Simulation summary

cluster of 3 molybdenum atoms on the (100) face of silicon (2×1 reconstruction), with one OH and one H coadsorbed on every dimer and all OH lined up on one side of the row, minimum-energy geometry found, adsorbate–surface reaction allowed | rev-vdW-DF2 (remark: the same calculation in r2SCAN+rVV10 missed its lab check; may include a change of the surface itself; an atom lies within the surface; includes the cost of raising sunken adatoms to the surface; it reacts with the surface, and a lower structure may well be missing) | E_b = [n E_adatom/slab − E_cluster/slab − (n − 1) E_slab]/n: 0.39 eV
amorphous phase of In-Ga-Zn-O with 3:1:1 cation stoichiometry, O atom (neighbours Ga at 1.82 Å (which has 4 O), Zn at 2.04 Å (4 O), In at 2.20 Å (6 O), In at 2.64 Å (5 O); 2.39 Å from the defect) at interstitial H (charge -1; as H on metal; nearest metals Zn at 1.9 Å, In at 1.9 Å, In at 2.1 Å, In at 3.1 Å and In at 3.2 Å) | r²SCAN (remark: not checked against measurements; a learned potential made the glass; usually not the lowest form at this charge; includes a lasting rearrangement of the glass; without the cell's charged background, about 0.2 eV higher per unit of positive charge; with the core hole its sign may differ) | initial-state ΔBE(O 1s) vs. the O mean in the defect-free film: -0.45 eV | initial-state O 1s core-level shift (CLS) from the same atom's binding energy in the pristine structure: -0.30 eV
scandium trialuminide (Pm3̄m, #221), Si randomly substituted for Al, defect-to-lattice-site ratio 5.8:100, corresponding to 8% of the aluminum positions | r²SCAN on PBEsol geometries | N(E_F): 0.32 states/(eV atom)
3C-carborundum, substitutional Ru on the Si site (Ru(Si)), M_tot = 1 μ_B at q = +1, M_tot = 0 μ_B at q = 0 | HSE06 (remark: such energies were too low in their lab check) | photon energy of vertical emission on electron capture at charge +1, if radiative: 1.20 eV | vertical electron photoionization energy of the defect in charge state 0: 1.66 eV | vertical optical emission energy, defect to valence band, charge 0 before capture: 0.57 eV | E_opt (vertical), hole photoionization to the valence band from charge +1: 1.03 eV
HfO₂ (amorphous, surface OH: 6.7 nm⁻²), band of the O-H stretch of hydrogen-bonded OH bonded to two Hf (the lower in wavenumber of 2 such; one mode per cell) at the reacting site after the step O-H* + O-HfCl3* → (O)2HfCl2* + HCl (earlier: HfCl4 binds at O-H and loses Cl as HCl), in-plane cell area of 1.2 nm² | r²SCAN+rVV10 (remark: such values missed their lab check in r2SCAN+rVV10; one small patch, and a learned potential made the glass; the product may have lower forms) | harmonic frequency ω: 3561 cm⁻¹ | harmonic frequency with H replaced by D: 2594 cm⁻¹
Ge dangling bond (back-bonds to two Ge and one Si) near the interface of SiO₂ on strain-relaxed Si₀.₂₅Ge₀.₇₅(001), 0.5 Å into the Si0.25Ge0.75 from interface 2, total charge 0, reaction: Ge-H + H2O → Ge-OH + H2 | HSE06 (remark: one path at one site in one model; not checked against measurements) | initial-state energy relative to the isolated neutral passivated site and gas-phase H₂O: -0.04 eV | transition state (TS) energy with the non-interacting neutral passivated defect and H₂O gas molecule as the reference: 1.94 eV
amorphous phase of In-Ga-Zn-O with 2:1:2 cation stoichiometry, In atom (bonded to 6 O; 4.00 Å from the defect) at an O vacancy holding one H (charge +1; as H on metal; the missing O was bonded to 3 In and 1 Zn; nearest metals In at 1.8 Å, Zn at 2.0 Å, In at 2.2 Å, Ga at 3.5 Å and Zn at 3.7 Å) | r²SCAN (remark: such values missed their lab check, which had only other elements; a learned potential made the glass; includes a lasting rearrangement of the glass) | ¹¹⁵In NQCC (C_Q): -218 MHz | asymmetry η_Q of the quadrupole coupling tensor: 0.39
α-cristobalite SiO₂(101) surface with 4.9 single silanol groups per nm², C atom (in C7H15N2, which has no bond to the surface; bonded to N and 2 C; one of 2 alike) of reacted N,N'-dimethyl-2,4-pentanediimine (enamine) (turned into C7H15N2 (with H from the slab, with no bond to the surface)), 0.61 nm⁻² coverage | PBEsol ΔSCF on r²SCAN+rVV10 geometries (remark: not checked against measurements; other products may be lower) | core-level C 1s binding-energy shift (relative to C bonded to N and 2 C in gaseous Hnacnac, a mean over 2 such atoms): 1.31 eV
bare RuAl(110), ordered monolayer of the thiol C12H23F3S (R-SH → RS* + ½ H2, R = 12,12,12-trifluorododecyl), 3.19 molecules per nm², 2 per cell | rev-vdW-DF2 (remark: not checked against measurements; r2SCAN+rVV10's magnetism here may be an artefact) | per-molecule reaction energy ΔE_r (from the uncoated surface and gaseous reactant, ΔE_r < 0 favorable): -3.07 eV | grafting energy per unit area from the vapour onto the ungrafted surface (negative = favourable): -9.8 eV/nm² | work function of the unfunctionalized surface: 4.95 eV
a-In-Zn-O (cation ratio In:Zn = 2:1), O atom (bonded to 3 In and 1 Zn at 2.08 to 2.27 Å), quenched structure 5, no defects | HSE06 on r²SCAN geometries (remark: such values missed their lab check; a learned potential made the glass) | C_Q (e²qQ/h) of ¹⁷O: 1.94 MHz
bare θ-TaN(0001), ending in Ta, surface Ta atom (bonded to 3 N, and to C of the adsorbate; level with the adsorbate-free surface's top heavy atom) beside reacted HCOOH (split into CH2O (on Ta) and O (on Ta)), coverage 1.12 per nm² | r²SCAN ΔSCF on r²SCAN+rVV10 geometries (remark: its lab check passed, but had no case like this; the surface is metastable, as it has a lower form; its calibration, in a metal, may not carry over; other products may be lower) | Ta 4f7/2 core-level binding energy (CLBE, Fermi-level reference, aligned to one measured peak): 22.46 eV
a-In-Ga-O (cation ratio In:Ga = 1:5), Ga atom (bonded to 5 O; 3.98 Å from the defect) at interstitial H (charge +1; as a hydroxyl; nearest metals Ga at 2.4 Å, Ga at 2.5 Å, Ga at 2.9 Å, In at 3.0 Å and Ga at 3.1 Å) | HSE06 on r²SCAN geometries (remark: such values missed their lab check; a learned potential made the glass; includes a lasting rearrangement of the glass) | C_Q (e²qQ/h) of ⁷¹Ga: -16.7 MHz
a-In-Ga-O (cation ratio In:Ga = 1:2), O atom (bonded to 2 In and 1 Ga; 3.08 Å from the defect) at an O vacancy with one H 3.6 Å away (charge -1; as H on metal; the missing O was bonded to 1 In and 2 Ga; the metals nearest to the vacant site are In at 1.5 Å, Ga at 1.7 Å, In at 2.5 Å, Ga at 3.0 Å and Ga at 3.3 Å) | LAK on r²SCAN geometries (remark: such values missed their lab check; a learned potential made the glass; metals trap two of the electrons, and in HSE06 such forms are almost never as stable as charge +1) | C_Q (e²qQ/h) of ¹⁷O: 5.31 MHz
wurtzite aluminium nitride (P6₃mc, #186), substitutional Cd on the Al site (Cd(Al)), charge +1, spin 1, about C1 symmetry, nucleus: Al with 4 N at 1.87 to 1.89 Å, 1.89 Å from the atom with the most spin, the higher in isotropic coupling's size of 2 such | DD-PBE0 on HSE06 geometries | ²⁷Al quadrupolar coupling constant: 4.35 MHz | spin density integrated over the atom's Voronoi cell: -0.001 electrons
near-interface O vacancy complexed with 2 H atoms at a-Al₂O₃/β-Ga₂O₃(2̄01), 3.3 Å deep, β-Ga₂O₃ side of interface 1 | r²SCAN (remark: one site in one model; the passivant doesn't stay bonded at the defect; not checked against measurements) | binding energy (positive if bound) relative to 2 free H atoms (Fermi level at the VBM of β-Ga2O3): 7.64 eV
[MoO₃(C₆H₅O₃)(OH)]2- (solvent: water), distorted octahedral, singlet, ligand bound by 1 carbonyl O and 1 phenolic O; ligand, in any protonation state: maltolate | B3LYP-D4/C-PCM with no outer waters | length of the O–H bond to the most positive H atom: 0.967 angstrom | zero-point vibrational energy (ZPVE): 323.2 kJ/mol | number of atoms coordinated to Mo: 6
reaction of TiH(CH₃)Cl₂ with H₂ to form TiH₂(CH₃)Cl and HCl in the gas phase | collision-limit rate theory on PBE0-D3(BJ)//ωB97X-D3(BJ) (remark: the same calculation in ωB97M-V missed its lab check on rates; no saddle was found, and the real rate may be far lower) | log10 rate constant (upper bound, cm3 molecule-1 s-1, 100 °C, high-P limit): -35.2 | log10 rate constant (upper bound, cm3 molecule-1 s-1, 200 °C, high-P limit): -29.4 | log10 rate constant (upper bound, cm3 molecule-1 s-1, 300 °C, high-P limit): -25.6 | log10 rate constant (upper bound, cm3 molecule-1 s-1, 400 °C, high-P limit): -23.0
Ir(111), with a quarter layer of O in fcc hollows (2×2), C atom (in CO; bonded to O, and to Ir of the surface) of reacted Cr(CO)6 (split into C4CrO4 (on Ir), CO2 (with O from the slab, with no bond to the surface) and CO (on Ir)), coverage 0.98 per nm² | RPBE ΔSCF on r²SCAN+rVV10 geometries (remark: not checked against measurements; other products may be lower) | C 1s BE shift (adsorbate-free surface WF added, ref. C bound to O and Cr in Cr(CO)₆ gas): -1.81 eV
BiSbTe₃ (P2/m, #10), Pd interstitial (Pdᵢ), ordered alloy | HSE06 (remark: a lower state may be missing; a further charge may be stable; this method missed its lab check) | sole stable charge state: 0.00 e
beta-gallium sesquioxide, Fe–Ge complex (Fe(Ga)–Ge(Ga)), charge +1, spin 5/2, on the Ga site with 4 O at a mean 1.84 Å and the Ga site with 6 O at a mean 2.00 Å, about C1 symmetry, nucleus: O with 3 Ga at 1.85 to 2.09 Å and 1 Fe at 2.10 Å, 2.1 Å from the atom with the most spin | r²SCAN on HSE06 geometries | C_Q(¹⁷O): -2.67 MHz | spin density integrated over the atom's Voronoi cell: 0.082 electrons
otherwise H-covered Ge(001)-2×1, reaction GeH3C4H9(g) → GeH2C4H9* + H* (dissociative adsorption) at the two atoms of one dimer (bare Ge and bare Ge), 2.56 nm² cell | r²SCAN+rVV10 | ΔE_ZPE of the intrinsic activation barrier (adsorbed state → TS): -0.04 eV | zero-point energy correction to the transition-state energy relative to the separated reactants: -0.05 eV | change in the pre-reaction adsorption energy on including ZPE: -0.01 eV | ZPE contribution to the overall reaction energy, from the separated reactants to the product: 0.01 eV
SiHCl3 adsorbed on Si-terminated NbSi2(10-12) precovered with 3.9 N(CH3)2 per nm², 1.53 nm² cell | optB88-vdW//rev-vdW-DF2 (remark: the same calculation in rev-vdW-DF2 missed its lab check on clean surfaces; an adsorbed state may be short-lived) | ΔE_ads relative to the clean surface (positive = weaker adsorption): -0.04 eV
the gas-phase dissociative ionization e⁻ + CrO2(NMe2)2 → CrO2(NMe2)⁺ + NMe2 + 2 e⁻ | B2GP-PLYP-D3(BJ)//ωB97X-D3(BJ) (remark: not checked against measurements; the double hybrid and the other functionals disagree) | thermochemical threshold E_th(0 K): 14.67 eV
the first transition state in the aqueous cleavage of the Si-Si bond of Si(SiH3)(OH)2-SiH3 (a cluster model of silicon) by HF2⁻, 4 further explicit waters, etchant at 1 mol/L, associative path; at this point: Si-F forms and H transfer | B3LYP-D4/C-PCM | Si–Si(leaving group) distance: 2.345 angstrom | absolute value of the imaginary frequency: 58 cm⁻¹ | incipient Si–F bond length: 2.285 angstrom | angle of the bond being formed to the leaving-group bond: 76 °
Si₂H₆* → SiH₃SiH₂* + H* on the Ni-terminated (100) surface of δ-Ni₂Si (b < a < c setting) with 5.7 CO/nm² preadsorbed, in-plane cell area 1.05 nm² | rev-vdW-DF2 (remark: this method missed its lab check on clean surfaces' barriers; an adsorbate has partly split; it may split as it lands) | activation barrier relative to the adsorbed reactant: 0.14 eV
AlH(CH₃)₂* → Al(CH₃)₂* + H* on Al-precovered Al/Co-terminated CoAl(110) (14.3 Al/nm²), in-plane cell area 0.91 nm² | r²SCAN+rVV10//rev-vdW-DF2 (remark: this method puts whole depositions too far uphill; it may split as it lands; an adsorbed state may be short-lived; the slab's lower magnetic state isn't used) | surface reaction energy ΔE, each adsorbate in its own cell: 0.23 eV
Pt(CH₃)₂(CO)₂ on Pt(111) | RPBE//rev-vdW-DF2 (remark: the same calculation in rev-vdW-DF2 missed its lab check) | adsorption energy (negative values indicate binding): -1.11 eV | formation energy w.r.t. Pt(s) + CH₄(g) + H₂O(g) + H₂(g): 5.03 eV
polar orthorhombic HfO₂ (No. 29) with 3.12% of the anions replaced by N and 1.56% of the O sites vacant to balance charge, in-plane lattice fixed to that of the (001)-oriented polar phase under 0% biaxial strain, own lowest-energy orientation, Hf₃₂O₆₁N₂ supercell | r²SCAN (remark: not checked against measurements) | shortest edge length of the pseudo-cubic unit cell: 5.032 angstrom | intermediate-length cell edge in the pseudocubic setting: 5.077 angstrom | pseudocubic long-axis length: 5.242 angstrom
interstitial O near the a-SiO₂/a-InGaZnO₄ interface (model 2), in a-InGaZnO₄, 4.0 Å from interface 2, bonded to 2 In + 1 Zn for q = +1 and 2 In + 1 Zn for q = -2 | TASK (remark: one site in one model; the defect moves or rebonds away from this site; not converged with the cell's size; its depth differs with its charge; the same calculation in HSE06 missed its lab check) | effective correlation energy U for defect charge q = 0: 1.13 eV | effective correlation energy U for defect charge q = -1: -1.00 eV
Al(CH₃)Cl₂ on Al-terminated Ni₂Al₃(101̄1) | optB88-vdW//rev-vdW-DF2 (remark: the same calculation in rev-vdW-DF2 missed its lab check on binding energies) | adsorption Gibbs free energy ΔG_ads(T, p) at T = 200 °C and p = 10 Pa, harmonic approximation: -1.14 eV | adsorption Gibbs free energy ΔG_ads(T, p) at T = 300 °C and p = 10 Pa, harmonic approximation: -0.88 eV | adsorption Gibbs free energy ΔG_ads(T, p) at T = 400 °C and p = 10 Pa, harmonic approximation: -0.63 eV
the reaction CH3CHCH2* → CH3CCH2* + H* on Al/Cu-terminated θ-CuAl2(101) | harmonic transition-state theory on RPBE//rev-vdW-DF2 | log10 of the backward rate constant in site⁻¹ s⁻¹ at 300 °C and unit coverages: 1.2 | log10 of the reactive sticking probability at 300 °C: -17.6
bare m-ZrO₂(001) surface, ordered monolayer of the sulfonic acid C18H38O3S (R-SO3H → RSO3* + H*, R = octadecyl, H* on a surface anion), Γ = 2.48 molecules nm⁻², 2/cell | BEEF-vdW on rev-vdW-DF2 geometries (remark: this kind of calculation missed its lab check; such changes were mostly too negative; the surface may rebuild to a lower form; includes a rearrangement of the surface) | work function change upon coating (vacuum level shift, no band bending): -0.95 eV